Computed values

1. W(NtBu)2(NMe2)2 adsorbed on bare β-Ga2O3(010), coverage 0.49 per nm², intact: r2SCAN+rVV10 (remark: the surface is metastable, as it has a lower form) closest bonding distance of adsorbate W to surface O 2.13 Å, closest bonding distance of adsorbate N to surface Ga 1.97 Å, largest change in d(W–N) from the free to the adsorbed molecule 0.247 Å, largest change in d(C–N) from the free to the adsorbed molecule 0.057 Å, largest change in d(C–H) from the free to the adsorbed molecule -0.011 Å